First-principles data

* tetragonal P42/nmc phase of HfO2 with Gd (6.25% of cation sites) and Si (3.12% of cation sites), charge-balanced by vacancies on 1.56% of the O sublattice, zero stress, one Hf29Gd2SiO63 special quasirandom structure (SQS): PBEsol (remark: the same calculation in r2SCAN+rVV10 missed its lab check; the cell is held, and may deform if free) mean static permittivity (at fixed strain) 42.7, lowest principal static permittivity (at fixed strain) 22.7, middle principal static permittivity (at fixed strain) 44.6, highest principal static permittivity (at fixed strain) 60.8
* second transition state in the aqueous cleavage of the Ga-O bond of Ga(OH)2(H2O)-OZn(OH)(H2O)2 (a cluster model of an oxide of In, Ga, Zn or Sn, such as IGZO or ITO) by HF2⁻, 3 further explicit waters, etchant at 1 mol/L, a path on which the metal first binds the new group; at this point: Ga-O breaks: B3LYP-D4/C-PCM Ga-O distance (bond to the leaving group) 2.681 Å, magnitude of the imaginary frequency 88 cm-1
* an extra Zn atom in amorphous AlN, charge +1, Fermi level at mid-gap, mean over cells' lowest sites: r2SCAN+rVV10 on r2SCAN geometries (remark: not checked against measurements; a learned potential made the glass) solution energy (against bulk Zn) 1.57 eV, solution energy (against a free Zn atom) -0.11 eV
* Li + V system (two neutral atoms in free space), lowest potential curve found, separated-atom asymptote set to zero: scalar-relativistic r2SCAN (remark: not checked against measurements; r2SCAN's free V atom has a configuration that isn't the lowest in CCSD(T)) interaction energy (1.8 Å apart) 0.550 eV, interaction energy (2 Å apart) -0.178 eV, interaction energy (2.2 Å apart) -0.580 eV
* MoO2 adsorbed on Si-terminated tetragonal MoSi2(112) precovered with 16.9 Si per nm², 1.24 nm² cell: r2SCAN+rVV10//rev-vdW-DF2 (remark: the same calculation in rev-vdW-DF2 missed its lab check on clean surfaces; the surface itself rearranges; the layer rearranges into a lower form than its reference; the layer has a lower arrangement that the search missed) adsorption energy (negative if bound) -6.71 eV, change in adsorption energy from the clean surface (positive if weaker) -0.22 eV
* CH2C(O)CC(C)O(ads) → CHC(O)CC(C)O(ads) + H(ads) on the Mo(321) surface: optB88-vdW//rev-vdW-DF2 (remark: the same calculation in rev-vdW-DF2 missed its lab check) activation barrier from the adsorbed reactant 0.44 eV
* cadmium-doped HfO2 in the polar Pca2_1 phase, Cd on 3.12% of cation sites with compensating V_O on 1.56% of O sites, zero external stress, single Hf31CdO63 SQS cell, concerted ferroelectric switching via tetragonal geometry: r2SCAN+rVV10 (remark: this method missed its lab check; real films switch at far lower fields) intrinsic coercive field from the path's steepest slope (forward) 16.4 MV/cm, intrinsic coercive field from the path's steepest slope (backward) 13.9 MV/cm
* Ca/Zr co-doped zinc-blende GaN (25% Ca and 25% Zr, as fractions of cation sites), zero stress, one Ga24Ca12Zr12N48 special quasirandom structure (SQS): HSE06 on r2SCAN+rVV10 geometries (remark: not checked against measurements) energy relative to the wurtzite phase 112.8 meV per formula unit
* Re2Al (space group I4/mmm), 0.2 at.% excess Re: r2SCAN + dilute-defect thermodynamics (remark: this method missed its lab check on diffusion in compounds) effective activation energy at 300 °C of diffusion by the Al vacancy, formation plus migration (in the basal plane) 5.20 eV, effective activation energy at 300 °C of diffusion by the Al antisite-vacancy pair, formation plus migration (in the basal plane) 7.44 eV, effective activation energy at 300 °C of diffusion by the Re antisite-vacancy pair, formation plus migration (in the basal plane) 5.16 eV
* TiSi2 (space group Fddd), B on Si's site at the stacking fault on (001), shift vector 1/4[110], axes chosen so that b is shortest, a intermediate and c longest: RPBE on r2SCAN geometries (remark: not checked against measurements) segregation energy (on the site nearest the fault plane, negative if bound) 0.102 eV, segregation energy (on the lowest site near the fault, negative if bound) 0.031 eV
* gaseous TaCl5(py), name: pentachloro(pyridine)tantalum: ωB97X-D3(BJ) largest Cl-Ta-N angle 180 degrees
* amorphous SiO2 with 4.1 OH per 100 Å² of surface, reaction [C4H12NSi]* + Mo(CO)6 → [C4H12NSi]Mo(CO)5* + CO at a full inhibitor layer of bis(dimethylamino)dimethylsilane (bound by SiMe2(NMe2)2 + H* → SiC4H12N* + C2H7N; 2.1 per nm²), 1.45 nm² supercell: ωB97M-V//r2SCAN+rVV10 (remark: not checked against measurements; one patch of a glass that a learned potential made; the slab has a lower form) transition-state energy (relative to the separated reactants) 1.05 eV, activation barrier (from the adsorbed state) 1.65 eV, reaction energy (from the separated reactants to the adsorbed products) 0.14 eV, reaction energy (from the separated reactants to the separated products) 0.15 eV
* gas-phase ion-pair formation e⁻ + Co(tBu-dad) → Co⁺ + tBu-dad⁻ + e⁻, tBu-dad: 1,4-di-tert-butyl-1,4-diazabutadiene: r2SCAN-D4//ωB97X-D3(BJ) (remark: not checked against measurements; a ground state's spin is unsure) thermochemical threshold energy at 0 K 9.90 eV
* Ag in place of one Al atom 4.0 Å below the Al-terminated Al3Ta(110) surface: BEEF-vdW on rescaled rev-vdW-DF2 geometries (remark: the same calculation in rev-vdW-DF2 missed its lab check on pure metals) substitution energy (Ag taken from solid Ag, Al returned to solid Al) 1.48 eV
* Cu + In system (two neutral atoms in free space), most stable electronic state found within the spin-unrestricted approach: scalar-relativistic r2SCAN expectation value of S² (0.3 Å apart) 0.00, expectation value of S² (0.35 Å apart) 0.00, expectation value of S² (0.4 Å apart) 0.00, expectation value of S² (0.45 Å apart) 2.01, expectation value of S² (0.5 Å apart) 2.01, expectation value of S² (0.6 Å apart) 2.01
* B2 RhZn, relaxed using the r2SCAN functional: r2SCAN + spin-orbit coupling ballistic conductance per area (across the (001) plane) 1.06 ×10¹⁵ S/m², ballistic conductance per area (across the (110) plane) 1.01 ×10¹⁵ S/m², ballistic conductance per area (across the (111) plane) 1.02 ×10¹⁵ S/m²
* amorphous In-Ga oxide (In:Ga = 1:2), O atom (bonded to 2 In and 2 Ga; 3.09 Å from the defect) at an O vacancy holding one H (charge -1; as H on metal; the missing O was bonded to 2 In and 1 Ga; nearest metals Ga at 1.5 Å, In at 2.0 Å, In at 2.4 Å, Ga at 3.0 Å and Ga at 3.4 Å): HSE06 on r2SCAN geometries (remark: such values missed their lab check; a learned potential made the glass; metals trap two of the electrons, and in HSE06 such forms are almost never as stable as charge +1) quadrupole coupling C_Q of ¹⁷O -2.28 MHz
* reaction Ir(CH2CHCH2)(CO)3(g) + 2 Al(CH3)2Cl(g) → IrAl(s) + Al(CH3)Cl2(g) + CH3CHCH2(g) + 3/2 C2H2(g) + 3 CO(g) + 5/2 H2(g): rev-vdW-DF2 (remark: this method missed its lab check, putting depositions too far uphill) electronic reaction energy 4.46 eV, reaction free energy with each gas at 1 bar (200 °C) 0.25 eV, reaction free energy with each gas at 1 bar (300 °C) -0.49 eV, reaction free energy with each gas at 1 bar (400 °C) -1.23 eV
* amorphous ternary oxide containing indium and gallium in a mole ratio of 1 to 1, Ga atom (neighbours O at 1.82, 1.89, 1.98 and 2.05 Å; H at 1.66 Å; nearest metal Ga at 2.98 Å; 1.66 Å from the defect) at an O vacancy holding one H (charge +1; as H on metal; the missing O was bonded to 3 In and 1 Ga; nearest metals Ga at 1.9 Å, In at 2.2 Å, In at 2.5 Å, In at 2.8 Å and In at 3.2 Å): r2SCAN ΔSCF (remark: not checked against measurements; a learned potential made the glass; without the cell's charged background, about 0.2 eV higher per unit of positive charge) core-level Ga 2p binding-energy shift (relative to its element's mean in the defect-free film) -0.01 eV
* zircon-type ZrSiO4, vacant oxygen site next to a vacant oxygen site (VO–VO), charge 0, atom: Zr with 6 O at 2.12 to 2.32 Å, 2.2 Å from the defect: PBEsol ΔSCF on r2SCAN geometries (remark: such values missed their lab check, which had only other elements) core-level Zr 3d binding-energy shift (relative to the perfect crystal) -1.35 eV
* layer of SiO2 on top of Si3N4, Si atom (bonded to 3 N at 1.76 to 1.82 Å and 1 Si at 2.38 Å; 1.6 Å from the defect's centre; 6.0 Å into the amorphous Si3N4 from the interface) at an N vacancy (charge -1; 4.6 Å into the amorphous Si3N4 from the interface) in a stack: HSE06 ΔSCF (remark: atoms' shifts narrowly missed their lab check; one small model of the interface; the frozen core made Si's shifts 12% too large in test molecules) core-level Si 2p binding-energy shift (relative to the same atom without the defect) -1.15 eV
* amorphous HfO2 with 6.7 OH per 100 Å² of surface, tetrakis(dimethylamido)hafnium adsorbed on a full inhibitor layer of trimethoxy(propyl)silane (bound by Si(nPr)(OMe)3 + H* → SiC5H13O2* + CH4O; 2.5 per nm²), 1.19 nm² supercell: rev-vdW-DF2//r2SCAN+rVV10 (remark: not checked against measurements; one patch of a glass that a learned potential made) molecular adsorption energy (negative if bound) -0.58 eV
* reaction cyclo[C(CCH2)CHCHCHCH]* → cyclo[C(C)CHCHCHCH]* + CH2* on Ni-terminated δ-Ni2Si(100) (axes b < a < c): optB88-vdW//rev-vdW-DF2 (remark: not checked against measurements) reaction energy (each species adsorbed separately) 0.80 eV
* Mn + Cu system (two neutral atoms in free space), most stable electronic state found within the spin-unrestricted approach: scalar-relativistic r2SCAN expectation value of S² (0.6 Å apart) 2.03, expectation value of S² (0.7 Å apart) 2.02, expectation value of S² (0.8 Å apart) 2.02, expectation value of S² (0.9 Å apart) 2.02, expectation value of S² (1 Å apart) 2.05, expectation value of S² (1.1 Å apart) 2.06
* gas-phase reaction AlH3(N(CH3)3) → AlH2(N(CH3)3) + H: a collision-limit estimate on ωB97M-V//PBE0-D3(BJ) with Lindemann falloff (remark: not checked against measurements) log10 of an upper bound on the rate constant in s⁻¹ (300 °C, in 100 Pa of N2) -17.5
* SnS-type monolayer of SnS in its polar form, doped by two symmetric gates, carriers at 300 K, atoms held fixed: PBEsol (remark: not checked against measurements; rough if the carriers fill a light pocket) Fermi level minus the valence band maximum with 10×10¹³ holes per cm² -249 meV, Fermi level minus the valence band maximum with 3×10¹³ holes per cm² -144 meV, Fermi level minus the valence band maximum with 1×10¹³ holes per cm² -57 meV, Fermi level minus the conduction band minimum with 1×10¹³ electrons per cm² 38 meV, Fermi level minus the conduction band minimum with 3×10¹³ electrons per cm² 66 meV
* SiGe (F-43m) with Ga replacing 3.7% of the Si atoms (8.7×10²⁰ cm⁻³), ordered alloy, neutral dopants in a periodic supercell, undoped r2SCAN lattice parameters, without SOC: HSE06 on r2SCAN geometries (remark: this method missed its lab check) theoretical change in the band gap (undoped host with as many holes in jellium) -0.012 eV, optical effective mass (undoped host with as many holes in jellium) 0.326 m_e, unscreened plasma energy (undoped host with as many holes in jellium) 1.92 eV
* gas-phase reaction SiI3OCH(CH3)2 → SiI2OCH(CH3)2 + I: r2SCAN+rVV10//PBE0-D3(BJ) (remark: not checked against measurements) reaction enthalpy at 298 K 277.8 kJ/mol
* a-InGaZnO (In:Ga:Zn = 1:1:2), O atom (bonded to 2 In and 2 Zn; 3.36 Å from the defect) at an O vacancy (charge +2; the missing O was bonded to 1 Ga and 2 Zn; nearest metals Zn at 2.4 Å, Zn at 2.5 Å, Ga at 3.0 Å, Zn at 3.6 Å and Zn at 3.6 Å): r2SCAN (remark: such values missed their lab check; a learned potential made the glass) quadrupole coupling C_Q of ¹⁷O 2.20 MHz, field-gradient asymmetry η 0.35
* monoclinic ZrO2(010) slab contacted on both sides by TiN(001), with a surplus of 5.5 O atoms nm⁻², O atom (bonded to 1 Al at 2.00 Å and 5 Ti at 2.23 to 2.38 Å; bonded to the added Al; in the electrode's outer plane) at Al on N's site (2.0 Å into the monoclinic ZrO2(010) from the electrode's outer plane) in a stack: r2SCAN ΔSCF (remark: atoms' shifts narrowly missed their lab check; one small model of the interface; includes a wider rearrangement of the stack; atoms move off their sites; the shift's zero is unsure by a few tenths of an eV) core-level O 1s binding-energy shift (relative to the mean line 3 to 5.5 Å from the metal in the monoclinic ZrO2(010) without the defect) 0.37 eV
* gas-phase dissociative ionization e⁻ + AuMe(C2H4) → AuMe + C2H4⁺ + 2 e⁻: PBE0-D3(BJ)//ωB97X-D3(BJ) (remark: not checked against measurements) thermochemical threshold energy at 0 K 11.47 eV
* the gas-phase dissociation HfCl2(OEt) → HfCl(OEt) + Cl: PBE0-D3(BJ)//ωB97X-D3(BJ) (remark: not checked against measurements; the spin-orbit correction may lower a closed shell slightly too much) bond dissociation energy at 0 K 5.27 eV